Calculated properties

Formula & Symmetry & System & Functional & Remark & Result \\
\hline
γ-Ba4Ta2O9 & P6_3/m & uniaxially strained by -2.4% along [1-100] & PET-MAD-S 1.6 (machine-learned potential) & - & total energy per atom referenced to zero strain 3.070 meV atom⁻¹; uniaxial stress σ (positive in tension) -2.364 GPa \\
Cu2NbVO6 & R3 & uniaxially strained by -4.5% along [0001] & GGA-PBEsol & - & total energy per atom referenced to zero strain 10.12 meV atom⁻¹; uniaxial stress σ (positive in tension) -6.423 GPa \\
Pt5PdS12 & C2/m & uniaxially strained by +1.6% along [100] & r2SCAN+D3(BJ) & - & total energy per atom referenced to zero strain 2.342 meV atom⁻¹; uniaxial stress σ (positive in tension) 2.495 GPa \\
Nb3TeI7 & P3m1 & uniaxially strained by +1.6% along [11-20] & rev-vdW-DF2 & - & total energy per atom referenced to zero strain 1.779 meV atom⁻¹; uniaxial stress σ (positive in tension) 1.161 GPa \\
Na3TaF8 & C2/c & -1% biaxial strain in the (100) plane & PET-OMat-S+D3(BJ) (machine-learned potential) & - & total energy per atom referenced to zero strain 0.582 meV atom⁻¹; mean in-plane stress σ_∥ (positive = tensile) -0.772 GPa \\
epsilon-Fe2N-type W2C & - & uniaxially strained by +0.8% along [0001] & PET-OMat-S (machine-learned potential) & - & total energy per atom referenced to zero strain 0.715 meV atom⁻¹; uniaxial stress σ (positive in tension) 2.203 GPa \\
ZrCrSb & Pnma & uniaxially strained by +0.8% along [010] & SevenNet-l3i5 (machine-learned potential) & - & total energy per atom referenced to zero strain 0.134 meV atom⁻¹; uniaxial stress σ (positive in tension) 0.284 GPa \\
ordered Cd0.5Hg0.5S0.5Te0.5 & P3m1 & +0.5% (11-20) biaxial strain & r²SCAN & - & total energy per atom referenced to zero strain 0.229 meV atom⁻¹; mean in-plane stress σ_∥ (positive = tensile) 0.326 GPa \\
Sr2CaBr6 & C2/m & ε = +1.5% along [001], all other strain components zero & r2SCAN+D3(BJ) & - & total energy per atom referenced to zero strain 0.740 meV atom⁻¹; uniaxial stress σ (positive in tension) 0.554 GPa \\
Mg3Nb6O11 & P-3m1 & -2.25% (0001) biaxial strain & r²SCAN & - & total energy per atom referenced to zero strain 15.29 meV atom⁻¹; mean in-plane stress σ_∥ (positive = tensile) -9.057 GPa \\
FeCo5Ga4 & P4/mmm & +0.8% (100) biaxial strain & SevenNet-0 (machine-learned potential) & - & total energy per atom referenced to zero strain 0.588 meV atom⁻¹; mean in-plane stress σ_∥ (positive = tensile) 0.991 GPa \\
AuCd-type MoPt & - & uniaxially strained by +1% along [100] & PET-MAD-S 1.6 (machine-learned potential) & - & total energy per atom referenced to zero strain 2.069 meV atom⁻¹; uniaxial stress σ (positive in tension) 4.373 GPa \\
C5Cl3MnO5Sn & P2_1/c & +2% equibiaxial strain in (001), other strain components zero & rVV10 & - & total energy per atom referenced to zero strain 1.102 meV atom⁻¹; mean in-plane stress σ_∥ (positive = tensile) 0.420 GPa \\
Cs2YScSe4 & P-3m1 & +3.6% (11-20) biaxial strain & BEEF-vdW & - & total energy per atom referenced to zero strain 17.32 meV atom⁻¹; mean in-plane stress σ_∥ (positive = tensile) 2.340 GPa \\
Fe2Pd3Pt2Ni & Amm2 & uniaxially strained by -3% along [010] & EAM (force field) & - & total energy per atom referenced to zero strain 6.543 meV atom⁻¹; uniaxial stress σ (positive in tension) -5.380 GPa \\
ZrRuSi & P-62m & uniaxially strained by +3% along [11-20] & MACE-MPA-0 (machine-learned potential) & - & total energy per atom referenced to zero strain 9.181 meV atom⁻¹; uniaxial stress σ (positive in tension) 6.067 GPa \\
antiperovskite Sr3SnO & - & -3% (001) biaxial strain & TPSS & - & total energy per atom referenced to zero strain 17.23 meV atom⁻¹; mean in-plane stress σ_∥ (positive = tensile) -3.566 GPa \\
CaCu6As2 & P4/mmm & +1.12% shear strain between [110] and [001] & CHGNet 0.3.0 (machine-learned potential) & doubtful: it relaxed to a cell whose proportions differ from the given one's by over 8% & total energy per atom referenced to zero strain 0.225 meV atom⁻¹; stress in shear 0.349 GPa \\
ordered Hf0.5Zr0.5Pt6In & I4/mmm & +1.5% (110) biaxial strain & PET-MAD-S 1.6 (machine-learned potential) & - & total energy per atom referenced to zero strain 5.237 meV atom⁻¹; mean in-plane stress σ_∥ (positive = tensile) 3.454 GPa \\
Ni5Si & P-62m & ε = +2.25% along [11-20], all other strain components zero & PET-MAD-S 1.6 (machine-learned potential) & - & total energy per atom referenced to zero strain 5.157 meV atom⁻¹; uniaxial stress σ (positive in tension) 6.873 GPa \\
Sr4AgCu3 & Pmm2 & ε = +1% along [100], all other strain components zero & CHGNet 0.3.0 (machine-learned potential) & - & total energy per atom referenced to zero strain 0.310 meV atom⁻¹; uniaxial stress σ (positive in tension) 0.323 GPa \\
Co2CuAl3 & P4/mmm & +1.5% equibiaxial strain in (100), other strain components zero & PET-OMat-S (machine-learned potential) & - & total energy per atom referenced to zero strain 5.385 meV atom⁻¹; mean in-plane stress σ_∥ (positive = tensile) 4.548 GPa \\
SeO2 & P2_12_12_1 & under +1.2% shear between [100] and [001] & r2SCAN+D3(BJ) & - & total energy per atom referenced to zero strain 0.128 meV atom⁻¹; stress in shear 0.210 GPa \\
CuIr7 & Fm-3m & -3% equibiaxial strain in (001), other strain components zero & GGA-PBEsol & - & total energy per atom referenced to zero strain 68.32 meV atom⁻¹; mean in-plane stress σ_∥ (positive = tensile) -28.63 GPa \\
BaCu2O2 & I4_1/amd & +1.5% (110) biaxial strain & PET-OMAD-S (machine-learned potential) & - & total energy per atom referenced to zero strain 2.446 meV atom⁻¹; mean in-plane stress σ_∥ (positive = tensile) 1.482 GPa \\
Nb3Ru4In & R-3m & +0.75% (0001) biaxial strain & MACE-MPA-0 (machine-learned potential) & - & total energy per atom referenced to zero strain 1.781 meV atom⁻¹; mean in-plane stress σ_∥ (positive = tensile) 2.323 GPa \\
RhZn2Ga & P2_1/m & +1% equibiaxial strain in (001), other strain components zero & PET-MAD-S 1.6 (machine-learned potential) & - & total energy per atom referenced to zero strain 2.441 meV atom⁻¹; mean in-plane stress σ_∥ (positive = tensile) 2.732 GPa \\
V5Co & Cmmm & +1.5% equibiaxial strain in (001), other strain components zero & PET-OMat-S (machine-learned potential) & - & total energy per atom referenced to zero strain 7.132 meV atom⁻¹; mean in-plane stress σ_∥ (positive = tensile) 5.734 GPa \\
Ti2Fe3Al & P4/mmm & uniaxially strained by +1% along [001] & PET-OMat-S (machine-learned potential) & - & total energy per atom referenced to zero strain 1.149 meV atom⁻¹; uniaxial stress σ (positive in tension) 2.842 GPa \\
K2AuCuSe2 & C2/m & +1.5% equibiaxial strain in (010), other strain components zero & GGA-PBEsol & - & total energy per atom referenced to zero strain 2.311 meV atom⁻¹; mean in-plane stress σ_∥ (positive = tensile) 0.848 GPa \\
Sr6TaO8 & Fm-3m & -3% equibiaxial strain in (001), other strain components zero & SevenNet-l3i5 (machine-learned potential) & - & total energy per atom referenced to zero strain 18.94 meV atom⁻¹; mean in-plane stress σ_∥ (positive = tensile) -6.098 GPa \\
Au5Sn & R32 & +1.5% (0001) biaxial strain & PET-OMat-S (machine-learned potential) & - & total energy per atom referenced to zero strain 1.915 meV atom⁻¹; mean in-plane stress σ_∥ (positive = tensile) 1.029 GPa \\